We ran transition-state theory on ωB97M-V//r²SCAN+rVV10 on GeH4 adsorbed on Si0.5Ge0.5(100)-(2×1), with one Cl on each dimer atom (1.22 nm² cell) (remark: not checked against measurements; one random arrangement of the alloy) and found that its E<sub>a</sub>(molecular desorption, 250 °C) in the Arrhenius rate law is 0.05 eV, its log10 of the rate coefficient for molecular desorption in s⁻¹ at 150 °C is 12.7, its log10 of the rate coefficient for molecular desorption in s⁻¹ at 250 °C is 12.8, its log10 of the rate coefficient for molecular desorption in s⁻¹ at 350 °C is 12.9 and its log10 of the rate coefficient for molecular desorption in s⁻¹ at 450 °C is 12.9.
We ran ωB97X-D3(BJ) on gaseous SbH2(SH)⁻ (doublet, anion of: dihydrido(sulfanyl)antimony) and found that its Sb Hirshfeld charge is -0.24 e, its Hirshfeld partial charge of each terminal H ligand at the Sb center is -0.09 e, its SH group Hirshfeld charge is -0.57 e, its unpaired spin population on antimony from Hirshfeld analysis is 0.67, its integrated spin density per monoatomic H ligand of the central Sb (Hirshfeld partitioning) is 0.01 and its Hirshfeld spin population on the sulfanyl ligand is 0.30.
We ran r²SCAN on an O atom (neighbours Ga at 1.85 Å (which has 3 O), Ga at 1.93 Å (4 O), Ga at 1.94 Å (4 O); 3.0 Å from the defect) at an O vacancy (charge +1; the missing O was bonded to 1 In and 2 Ga; nearest metals Ga at 1.8 Å, Ga at 2.0 Å, In at 2.5 Å, In at 3.2 Å and Ga at 3.7 Å) in a-InGaZnO<sub>4</sub> obtained at a quenching rate of 3 K ps⁻¹ (remark: a learned potential made the glass; this form is never the stable one in HSE06) and found that its integrated s spin density within the atom's PAW sphere is 0.004 electrons and its n<sub>p</sub>↑ − n<sub>p</sub>↓ within the atomic PAW sphere is 0.048 electrons.
We ran harmonic transition-state theory on optB88-vdW//rev-vdW-DF2 on the reaction dmpd* + O* → CH3C(CH)CHC(CH2)CH3* + OH* on Ru(10-15) (dmpd: 2,4-dimethylpentadienyl) (remark: the same calculation in rev-vdW-DF2 missed its lab check on barriers) and found that its base-10 logarithm of the per-site forward rate constant in s⁻¹ at 200 °C and unit coverages is -5.9, its base-10 logarithm of the per-site forward rate constant in s⁻¹ at 300 °C and unit coverages is -2.5, its base-10 logarithm of the per-site forward rate constant in s⁻¹ at 400 °C and unit coverages is -0.1 and its base-10 logarithm of the per-site reverse rate constant in s⁻¹ at 300 °C and unit coverages is 4.0.
When the gas-phase dissociative electron attachment e⁻ + OsMe → Os + CH3⁻ is calculated with CCSD(T)//ωB97X-D3(BJ) (remark: not checked against measurements), the thermodynamic energy threshold E<sub>thr</sub> at 0 K is 2.31 eV.
We ran HISS on a-InGaZnO (In:Ga:Zn = 1:3:2) with one O atom replaced by F (at an O site with original bond lengths of 1.86 and 1.89 Å (Ga–O) and 2.19 Å (In–O), E<sub>F</sub> at the CBM, relative to ½F<sub>2</sub> and ½O<sub>2</sub>) (remark: a learned potential made the glass; not checked against measurements; one site in one model) and found that its formation energy at charge +1 is 0.19 eV.
We ran r²SCAN-D4/SMD//B3LYP-D4 on Si-O scission by HF (aqueous, HSQ cluster model SiH(OH)<sub>2</sub>-OSiH<sub>3</sub>) (3 extra explicit H2O, [etchant] = 1 M, associative pathway) (remark: this method missed its lab check; the change with temperature is unreliable) and found that its log10 of the Eyring rate constant per bond (s⁻¹) at 80 °C and 1 M etchant is 4.3.
When an unsupported 5-cation-layer HfO<sub>2</sub> (211) slab cleaved from the antipolar Pbca phase (orientation referred to a 10.0 Å × 5.2 Å × 5.0 Å cell, in-plane strain ε<sub>xx</sub> = ε<sub>yy</sub> = -3%, uncovered faces) is calculated with one-shot HSE06 on r²SCAN+rVV10 orbitals and geometries (remark: not checked against measurements; the k-mesh can miss a band edge), the bulk-referenced electron affinity (average of the two surfaces) is 2.52 eV.
We ran RPBE on r²SCAN+rVV10 geometries on Al single atom on a free-standing 1H-WSe<sub>2</sub> monolayer with a single O-for-Se substitution in the top Se layer (remark: not checked against measurements) and found that its through-sheet diffusion barrier from above, starting at the landing site is 3.16 eV and its energy barrier for penetration through the sheet from below, measured from the landing site is 2.55 eV.
When an O atom (bonded to 1 In and 2 Ga at 1.87 to 2.05 Å) in amorphous In-Ga-Zn oxide (In:Ga:Zn = 4:1:1) (defect-free, quenched sample 3) is calculated with HSE06 on r²SCAN geometries (remark: such values missed their lab check; a learned potential made the glass), the ¹⁷O quadrupolar coupling constant C_Q is 4.96 MHz.
We ran HSE on Mg<sub>Si</sub>–N<sub>O</sub> in low quartz (SiO<sub>2</sub>) (charge 0, spin 1/2, about C1 symmetry, nucleus: O with 1 Si at 1.56 Å and 1 Mg at 1.85 Å, 2.85 Å from the atom with the most spin) and found that its N<sub>p</sub>↑ − N<sub>p</sub>↓ in the atom's PAW sphere is 0.013 electrons.
When the Σ9 (111)/(-1-15)[1-10] asymmetric tilt grain boundary in rock-salt TiN is calculated with r²SCAN (remark: a lower structure may exist), the r<sub>max</sub> of interstitial sites (site centre to nearest nucleus) is 2.15 Å.